Relaxed structures from a DFT study of the etch step *NH + HI(g) → I (held as an anion, near the surface but with no covalent bond to it) + *NH-H (HI splitting its H-I bond) on AlN(10-10), with one NH2 on each top Al and one H on each top N

They can include metastable forms, forms that only their symmetry keeps from distorting, and reference structures, such as a clean host or a free molecule. Many lattices were held, and may come from another functional. Learned potentials proposed many of the starting structures, and made any amorphous part.

A slab (48 Al, 37 H, 1 I and 60 N atoms), relaxed in r2SCAN+rVV10 with the first 72 atoms held:
146
Lattice="10.556 0 0 -4.6852 8.7729 0 0 0 27.5" pbc="T T F"
H 1.182 0.505 6
H 3.919 1.971 6
H 6.657 3.428 6
H -1.161 4.895 6
H 1.577 6.352 6
H 4.315 7.818 6
H 2.739 0.37 6.476
H 5.476 1.83 6.475
H 8.215 3.294 6.476
H 0.396 4.754 6.476
H 3.135 6.218 6.476
H 5.872 7.679 6.476
N 1.778 0.233 6.77
N 4.515 1.695 6.77
N 7.253 3.156 6.77
N -0.566 4.62 6.77
N 2.173 6.081 6.771
N 4.91 7.544 6.77
H 8.093 1.277 7.665
H 0.274 2.738 7.665
H 3.012 4.201 7.665
H 5.75 5.662 7.665
H -2.068 7.125 7.665
H 0.67 8.586 7.665
Al 1.391 0.721 8.49
Al 4.128 2.183 8.49
Al 6.866 3.645 8.49
Al -0.952 5.107 8.49
Al 1.786 6.569 8.49
Al 4.524 8.031 8.49
N 8.298 0.921 8.607
N 0.48 2.384 8.607
N 3.218 3.846 8.607
N 5.956 5.308 8.607
N -1.863 6.77 8.607
N 0.875 8.232 8.607
N 3.023 0.95 9.423
N 5.761 2.412 9.423
N -2.057 3.875 9.423
N 0.681 5.337 9.423
N 3.418 6.799 9.423
N -4.4 8.261 9.423
Al 6.633 0.752 9.457
Al 9.371 2.214 9.457
Al 1.553 3.676 9.457
Al 4.29 5.138 9.457
Al 7.028 6.6 9.457
Al -0.79 8.062 9.457
Al 0.003 0.001 11.213
N 6.924 0.212 11.232
Al 2.741 1.463 11.213
N -0.894 1.674 11.232
Al 5.479 2.925 11.213
N 1.843 3.136 11.232
Al -2.339 4.387 11.213
N 4.581 4.598 11.232
Al 0.398 5.849 11.213
N -3.237 6.06 11.232
Al 3.136 7.311 11.213
N -0.499 7.522 11.232
Al 5.278 0.001 12.131
N 1.648 0.213 12.116
Al 8.016 1.463 12.131
N 4.386 1.676 12.116
Al 0.198 2.925 12.131
N 7.124 3.138 12.116
Al 2.936 4.387 12.131
N -0.694 4.6 12.116
Al 5.673 5.849 12.131
N 2.043 6.062 12.116
Al -2.145 7.311 12.131
N 4.781 7.524 12.116
Al 1.369 0.731 13.909
N 8.295 0.942 13.918
Al 4.104 2.193 13.904
N 0.478 2.404 13.92
Al 6.843 3.653 13.902
N 3.213 3.868 13.918
Al -0.971 5.119 13.9
N 5.951 5.33 13.917
Al 1.769 6.584 13.906
N -1.866 6.794 13.917
Al 4.504 8.043 13.907
N 0.873 8.257 13.917
Al 6.651 0.732 14.824
N 3.01 0.947 14.817
Al -1.167 2.185 14.818
N 5.747 2.401 14.796
Al 1.571 3.653 14.818
N -2.06 3.86 14.786
Al 4.303 5.123 14.815
N 0.678 5.326 14.794
Al -3.514 6.582 14.817
N 3.414 6.799 14.811
Al -0.773 8.048 14.815
N -4.408 8.255 14.813
N 6.942 0.225 16.613
Al 2.72 1.475 16.6
N -0.879 1.661 16.616
Al 5.458 2.953 16.566
N 1.842 3.138 16.624
Al 8.193 4.411 16.551
N 4.57 4.603 16.597
Al 0.384 5.878 16.56
N -3.234 6.067 16.596
Al 3.129 7.341 16.594
N -0.484 7.536 16.593
Al 5.867 8.771 16.601
N 4.39 1.663 17.433
N 7.121 3.129 17.375
N -0.693 4.581 17.394
N 2.039 6.053 17.418
N 1.663 0.178 17.456
Al 0.182 2.93 17.486
Al 2.947 4.401 17.531
Al 5.7 5.803 17.548
Al -2.106 7.271 17.533
N 4.793 7.486 17.459
Al 0.621 8.756 17.539
Al 8.024 1.485 17.551
H 6.895 3.517 18.311
H -0.958 4.977 18.316
H 1.819 6.446 18.349
H 4.254 1.93 18.41
H 4.7 7.772 18.444
H 1.488 0.35 18.459
N 6.073 5.138 19.206
N -1.667 6.652 19.193
N 8.276 1.314 19.322
N 3.068 4.041 19.331
N 0.993 8.261 19.253
N 0.512 2.72 19.371
H -0.702 6.798 19.477
H 1.454 3.137 19.582
H 6.974 5.436 19.573
H 1.871 8.648 19.599
H 3.908 3.626 19.719
H 0.506 1.761 19.782
H 8.929 0.742 19.85
H -0.196 3.212 19.915
H 2.856 4.822 19.945
H 7.696 1.819 19.982
H 5.414 5.326 19.954
H -2.247 6.941 19.979
H 0.311 8.357 19.997
I -4.229 8.428 20.998
